DFT results

crystal	space group	system	method	remark	result
Pt4GeSi3	Pm	-2.4% biaxial strain in the (100) plane	GGA-PBEsol	-	density of states within about 0.2 eV of the Fermi level 0.253 states/eV per atom; energy relative to the unstrained cell 15.73 meV/atom; mean in-plane stress, positive in tension -6.598 GPa
cubic perovskite NbCaO₃	#221	-	GGA-PBE	-	density of states within about 0.2 eV of the Fermi level 0.248 states/eV per atom; shear modulus (Hill average) 63.67 GPa; Young's modulus (Hill average) 170.7 GPa; elastic constant C11 354.4 GPa; elastic constant C12 90.52 GPa; elastic constant C44 37.22 GPa
LaIrSi₃ (lanthanum iridium silicide)	#107	-	GGA-PBEsol	-	density of states within about 0.2 eV of the Fermi level 0.331 states/eV per atom
WIrO₆ (tungsten iridium oxide)	#123	+1.2% uniaxial strain along [001]	r²SCAN	-	density of states within about 0.2 eV of the Fermi level 0.397 states/eV per atom; energy relative to the unstrained cell 3.310 meV/atom; uniaxial stress, positive in tension 6.628 GPa
Ti2SiGe	Pmmm	-	GGA-PBEsol	-	density of states within about 0.2 eV of the Fermi level 0.621 states/eV per atom
Hf2ZrN2	R-3m	+2.4% biaxial strain in the (10-10) plane, other dimensions held	GGA-PBE	-	density of states within about 0.2 eV of the Fermi level 0.401 states/eV per atom; energy relative to the unstrained cell 23.83 meV/atom; mean in-plane stress, positive in tension 10.71 GPa
ordered Zr₀.₅Ti₀.₅N	#123	+0.75% biaxial strain in the (100) plane	r²SCAN	-	density of states within about 0.2 eV of the Fermi level 0.420 states/eV per atom; mean Fermi velocity 7.277 10⁵ m/s; energy relative to the unstrained cell 2.118 meV/atom; mean in-plane stress, positive in tension 4.073 GPa
Sr2MnO4	I4/mmm	-	GGA-PBEsol	not the ground state; doubtful	density of states within about 0.2 eV of the Fermi level 0.088 states/eV per atom; spin polarisation near the Fermi level 98.30 %
NiCuAl2	P4/mmm	-	GGA-PBEsol	-	density of states within about 0.2 eV of the Fermi level 0.226 states/eV per atom; mean Fermi velocity 9.408 10⁵ m/s; shear modulus (Hill average) 68.19 GPa; Young's modulus (Hill average) 178.2 GPa; elastic constant C11 280.4 GPa; elastic constant C12 46.15 GPa
body-centered cubic V	-	-	GGA-PBEsol	-	density of states within about 0.2 eV of the Fermi level 1.709 states/eV per atom; mean Fermi velocity 4.091 10⁵ m/s
ordered Si₀.₅Ge₀.₂₅Sn₀.₂₅	#156	-0.75% uniaxial strain along [1-100]	GGA-PBEsol	-	density of states within about 0.2 eV of the Fermi level 0.126 states/eV per atom; energy relative to the unstrained cell 0.355 meV/atom; uniaxial stress, positive in tension -0.603 GPa
Zr₂AgC (zirconium silver carbide)	#194	+1% biaxial strain in the (0001) plane	GGA-PBEsol	-	density of states within about 0.2 eV of the Fermi level 0.876 states/eV per atom; energy relative to the unstrained cell 2.877 meV/atom; mean in-plane stress, positive in tension 2.469 GPa
NbTaS₂Se₂	-	isolated sheet, +0.8% biaxial strain in its plane	GGA-PBE	-	density of states within about 0.2 eV of the Fermi level 0.522 states/eV per atom
CdNiS₂ (cadmium nickel sulfide)	#160	-	GGA-PBE	-	density of states within about 0.2 eV of the Fermi level 0.726 states/eV per atom; mean Fermi velocity 3.030 10⁵ m/s; spin polarisation near the Fermi level -36.23 %; largest spin moment on one atom 0.831 μB
Ga₃AlN₂Sb₂	#8	-	GGA-PBE	-	density of states within about 0.2 eV of the Fermi level 0.211 states/eV per atom
Zr3C2	P63/mmc	-	rSCAN	-	density of states within about 0.2 eV of the Fermi level 0.240 states/eV per atom
BaTaO₃ (barium tantalum oxide)	#221	-	GGA-PBEsol	-	density of states within about 0.2 eV of the Fermi level 0.232 states/eV per atom; shear modulus (Hill average) 100.5 GPa; Young's modulus (Hill average) 257.5 GPa; elastic constant C11 384.1 GPa; elastic constant C12 102.0 GPa; elastic constant C44 79.88 GPa
beta-LiAl	Fd-3m	+1% biaxial strain in the (111) plane	GGA-PBEsol	-	density of states within about 0.2 eV of the Fermi level 0.180 states/eV per atom; mean Fermi velocity 5.524 10⁵ m/s; energy relative to the unstrained cell 1.043 meV/atom; mean in-plane stress, positive in tension 1.240 GPa
ordered Zr₀.₅Ti₀.₅Si	#26	-	GGA-PBEsol	-	density of states within about 0.2 eV of the Fermi level 0.293 states/eV per atom
CuCaOS	#47	at 10 GPa	GGA-PBE	doubtful	density of states within about 0.2 eV of the Fermi level 0.249 states/eV per atom
Ag₂PdPbO₄ (silver palladium lead oxide)	#119	on the lattice of Ag2PdSnO4	GGA-PBEsol	-	density of states within about 0.2 eV of the Fermi level 0.420 states/eV per atom
intermetallic TiV₂	#227	+1.5% uniaxial strain along [111]	optB88-vdW	-	density of states within about 0.2 eV of the Fermi level 2.497 states/eV per atom
Ni4GeSi3	Pm	+3% biaxial strain in the (001) plane	GGA-PBE	-	density of states within about 0.2 eV of the Fermi level 0.278 states/eV per atom; mean in-plane stress, positive in tension 6.923 GPa
ordered Ba₀.₅Sr₀.₅Bi₃	#123	-3% uniaxial strain along [100], other dimensions held	GGA-PBEsol	doubtful	density of states within about 0.2 eV of the Fermi level 0.523 states/eV per atom; energy relative to the unstrained cell 5.517 meV/atom
intermetallic TiRu₃Al₆	#38	-	r²SCAN	-	density of states within about 0.2 eV of the Fermi level 0.343 states/eV per atom
BiVS4	P-6m2	-1.2% uniaxial strain along [1-100]	PBE+D3(BJ)	-	density of states within about 0.2 eV of the Fermi level 0.656 states/eV per atom; spin polarisation near the Fermi level -21.06 %; largest spin moment on one atom 0.815 μB; energy relative to the unstrained cell 0.762 meV/atom; uniaxial stress, positive in tension -0.999 GPa
Mo	Fm-3m	-	GGA-PBEsol	-	density of states within about 0.2 eV of the Fermi level 1.273 states/eV per atom; mean Fermi velocity 5.466 10⁵ m/s
Au₂GaSb (gold gallium antimonide)	#31	-	GGA-PBE	-	density of states within about 0.2 eV of the Fermi level 0.383 states/eV per atom
HfNbP₂ (hafnium niobium phosphide)	#187	+0.75% uniaxial strain along [1-100]	GGA-PBE	-	density of states within about 0.2 eV of the Fermi level 0.423 states/eV per atom
intermetallic TiTaRu₂	#123	+1% biaxial strain in the (001) plane	AM05	doubtful: the average over energy may be far from the value at the Fermi level itself, and can even change the other way	density of states within about 0.2 eV of the Fermi level 0.829 states/eV per atom
CsCl-type ScAg	-	-	GGA-PBEsol	-	density of states within about 0.2 eV of the Fermi level 0.843 states/eV per atom; mean Fermi velocity 4.371 10⁵ m/s; shear modulus (Hill average) 36.26 GPa; Young's modulus (Hill average) 96.08 GPa; elastic constant C11 122.5 GPa; elastic constant C12 75.93 GPa
Fe2CoPd2Ni3	C2/m	-0.8% biaxial strain in the (010) plane	GGA-PBEsol	-	density of states within about 0.2 eV of the Fermi level 0.739 states/eV per atom; spin polarisation near the Fermi level -62.70 %; largest spin moment on one atom 2.927 μB; energy relative to the unstrained cell 2.331 meV/atom